According to transition-state theory on ωB97M-V//r²SCAN+rVV10, the etch step (*Ge)(*GeCl)(*Si)SiCl + HCl(g) → (*Ge)(*GeCl)SiCl2 + *SiH (HCl breaking the Si-Si back bond) on (100)-(2×1) Si0.5Ge0.5 with one Cl on each dimer atom (lateral cell area of 1.22 nm²) (remark: r2SCAN+rVV10 missed its lab check on barriers; one random arrangement of the alloy) has a log10 r (r in s⁻¹ per free site) from the gas phase at 1 Torr, 25 °C of -24.4, a log10 r (r in s⁻¹ per free site) from the gas phase at 1 Torr, 250 °C of -12.7, a log10 r (r in s⁻¹ per free site) from the gas phase at 1 Torr, 600 °C of -6.3 and a log10 k (k in s⁻¹) at 25 °C, starting from the adsorbed state of -17.8.
At the transition-state theory on HSE06-D3(BJ)//r²SCAN+rVV10 level, the etch step (*Ge)2(*GeH)SiH + HCl(g) → (*Ge)2SiHCl + *GeH2 (HCl breaking the Si-Ge dimer bond; Ge in place of three of the site's Si neighbours) on (2×1)-reconstructed Si(100) carrying one H on every dimer atom (lateral cell area of 1.18 nm²) (remark: r2SCAN+rVV10 missed its lab check on barriers) shows a log10 r (r in s⁻¹ per free site) from the gas phase at 1 Torr, 25 °C of -17.8, a log10 r (r in s⁻¹ per free site) from the gas phase at 1 Torr, 250 °C of -8.8, a log10 r (r in s⁻¹ per free site) from the gas phase at 1 Torr, 600 °C of -3.9, a log10 k (k in s⁻¹) at 25 °C, starting from the adsorbed state of -12.1 and a log10 k (k in s⁻¹) at 250 °C, starting from the adsorbed state of -2.3.
According to transition-state theory on HSE06-D3(BJ)//r²SCAN+rVV10, the etch step (*O)SiF3 + HF(g) → *OH + SiF4(g) (HF breaking the last Si-O back bond) on α-cristobalite SiO2(101) with 4.9 single silanols per nm² (1.63 nm² cell) (remark: r2SCAN+rVV10 missed its lab check on barriers) has a log₁₀ of the barrier-crossing rate (s⁻¹ per free site) from the gas phase at 25 °C and 1 Torr of -9.2, a log₁₀ of the barrier-crossing rate (s⁻¹ per free site) from the gas phase at 250 °C and 1 Torr of -4.3, a log₁₀ of the barrier-crossing rate (s⁻¹ per free site) from the gas phase at 600 °C and 1 Torr of -1.7, a log₁₀ of the surface reaction rate constant k (s⁻¹) from the adsorbed state at 25 °C of -7.6, a log₁₀ of the surface reaction rate constant k (s⁻¹) from the adsorbed state at 250 °C of 0.9 and a log₁₀ of the surface reaction rate constant k (s⁻¹) from the adsorbed state at 600 °C of 5.4.